Computed values

Crystal, Symmetry, Case, Functional, Remark, Axial ¹⁸⁹Os hyperfine coupling b (A∥ = a + 2b) [MHz]
monoclinic hafnium oxide, P21/c, "osmium-for-hafnium substitution (OsHf), charge +3, spin 1/2, about C1 symmetry, nucleus: Os with 7 O at 1.83 to 2.16 Å, part of the defect and with the most spin", DD-PBE0 on HSE06 geometries, "transition-metal guests' couplings missed their lab check; the orbital term is left out, and may be large; the isotropic part lacks core polarization", 79.4